Computed values

r2SCAN run on HfZrO4 (hafnium zirconium oxide) in Pc, #7, Mg–H defect pair (Mg_{Hf}–H_{i}), net spin 1 μB at charge -2 and 0 μB at charge -3 (remark: one charge is never the lowest (negative U); the pair isn't bound at some charges; such energies were too low in their lab check) finished: E_opt (vertical), electron photoionization to the conduction band from charge -3 = 4.02 eV
r2SCAN run on α-quartz SiO2 in P3_221, #154, Al–vacancy defect pair (Al_{Si}–Vac_{O}), net spin 0 μB at charge +1 and 1 μB at charge 0, in a metastable form at charge 0 (remark: one charge is never the lowest (negative U); such energies were too low in their lab check) finished: E_opt (vertical), electron photoionization to the conduction band from charge 0 = 3.55 eV, Eem^vert (h⁺ capture, initial q = 0) = 3.06 eV
r2SCAN run on monoclinic HfO2 in P2_1/c, #14, N–Ta defect pair (N_{O}–Ta_{Hf}), on the O site with 4 Hf neighbours at a mean 2.20 Å, net spin 0 μB at charge 0 and 1 μB at charge -1 (remark: such energies were too low in their lab check) finished: E_opt (vertical), electron photoionization to the conduction band from charge -1 = 1.02 eV
r2SCAN run on monoclinic Ga2O3, C–vacancy defect pair (C_{O}–Vac_{O}), on the O site with 4 Ga neighbours at a mean 2.01 Å and the O site with 3 Ga neighbours at a mean 1.87 Å, net spin 0 μB at charge +2 and 1 μB at charge +1, in a metastable form at charge +1 (remark: one charge is never the lowest (negative U); such energies were too low in their lab check) finished: E_opt (vertical), electron photoionization to the conduction band from charge +1 = 2.63 eV
HSE06 run on c-In2O3, C–H defect pair (C_{O}–H_{i}), net spin 1 μB at charge +2 and 0 μB at charge +1 (remark: it has rearranged away from the named sites; one charge is never the lowest (negative U); a lower electronic state was found; such energies were too low in their lab check) finished: E_opt (vertical), electron photoionization to the conduction band from charge +1 = 1.47 eV
DD-r²SCAN run on monoclinic ZrO2, Mg-for-Zr substitution, net spin 0 μB at charge 0 and 1 μB at charge -1 (remark: one charge is never the lowest (negative U); the host also self-traps holes; such values missed their lab check) finished: E_abs for hole photoemission to the valence band from q = 0 (vertical) = 5.90 eV
HISS run on Ge, Bi–C defect pair (Bi_{Ge}–C_{Ge}), net spin 1 μB at charge 0 and 0 μB at charge -1 (remark: such values missed their lab check) finished: E_opt (vertical), electron photoionization to the conduction band from charge -1 = 0.30 eV, Eem^vert (h⁺ capture, initial q = -1) = 0.76 eV, E_abs for hole photoemission to the valence band from q = 0 (vertical) = 1.04 eV
HSE06 run on 4H-SiC in P6_3mc, #186, O–Sc defect pair (O_{C}–Sc_{Si}), on the hexagonal site of C and the quasi-cubic site of Si, net spin 0 μB at charge +1 and 1 μB at charge 0 (remark: such energies were too low in their lab check) finished: E_opt (vertical), electron photoionization to the conduction band from charge 0 = 1.74 eV, Eem^vert (h⁺ capture, initial q = 0) = 1.40 eV
r2SCAN run on θ-Al2O3, Hf-for-Al substitution, on the Al site with 6 O neighbours at a mean 1.93 Å, net spin 1 μB at charge 0 and 0 μB at charge -1 (remark: such energies were too low in their lab check) finished: E_opt (vertical), electron photoionization to the conduction band from charge -1 = 2.19 eV, Eem^vert (h⁺ capture, initial q = -1) = 3.37 eV
HSE06 run on GaAs (gallium arsenide), N at an interstitial site, net spin 1 μB at charge 0 and 0 μB at charge -1 (remark: such energies were too low in their lab check) finished: E_opt (vertical), electron photoionization to the conduction band from charge -1 = 0.81 eV, Eem^vert (h⁺ capture, initial q = -1) = 0.54 eV
HISS run on cubic Y2O3 in Ia-3, Ni on Y's site, on the Y site with 6 O neighbours at a mean 2.28 Å, net spin 1 μB at charge -2 and 0 μB at charge -3, in a metastable form at charge -2 (remark: it has rearranged away from the named sites; a lower electronic state was found; such values missed their lab check) finished: E_opt (vertical), electron photoionization to the conduction band from charge -3 = 1.52 eV
HSE06 run on anatase TiO2, Co-for-Ti substitution, net spin 3 μB at charge +2 and 2 μB at charge +1, in a metastable form at charge +2 (remark: the same atoms are lower as another defect; the host also self-traps holes; such energies were too low in their lab check) finished: E_abs for hole photoemission to the valence band from q = +2 (vertical) = 1.66 eV